r2SCAN with HSE06 band edges run on SrCa3Ge2 in Pmc21, interstitial Ca (remark: further charges may be stable) finished: charge-state transition level (2+/+) referenced to the VBM = 0.79 eV, charge-state transition level (2+/+) under the CBM = 0.02 eV, charge-state transition level (+/0) referenced to the VBM = 0.81 eV, charge-state transition level (+/0) under the CBM = 0.01 eV
r2SCAN with HSE06 band edges run on Ba₄MgSi₂N₆ in Fddd, Si vacancy (V_Si) finished: charge-state transition level (2+/+) referenced to the VBM = 1.71 eV, charge-state transition level (2+/+) under the CBM = 0.85 eV, charge-state transition level (+/−) referenced to the VBM = 1.82 eV, charge-state transition level (+/−) under the CBM = 0.74 eV, charge-state transition level (3−/4−) referenced to the VBM = 2.19 eV, charge-state transition level (3−/4−) under the CBM = 0.36 eV
HSE run on 2H-WS₂, complex of a Mo-on-W substitution and a W vacancy (Mo_W–V_W) finished: charge-state transition level (0/−) referenced to the VBM = 0.16 eV, charge-state transition level (0/−) under the CBM = 1.34 eV, charge-state transition level (−/2−) referenced to the VBM = 0.80 eV, charge-state transition level (−/2−) under the CBM = 0.71 eV
HSE run on Sr₂TeF₂ in I4/mmm, H at an interstitial site (Hᵢ) finished: charge-state transition level (+/−) referenced to the VBM = 1.41 eV, charge-state transition level (+/−) under the CBM = 1.71 eV